ZnIn2GeN4 [I-42m], (100) surface, 11.9 Å film
functional: PBEsol
work function φ: 5.69 eV

Ba2SnTe3 [P-3m1], (11-20) surface, 4.8 Å film
functional: r2SCAN
calculated energy gap: 2.01 eV

vanadium nickel germanide (VNi₂Ge) [P2₁/m], (010) facet, 7.6 Å thick
functional: PBEsol
calculated energy gap: 0.00 eV

GeC₇ [Cm]
functional: TPSS
formation enthalpy: 0.70 eV/atom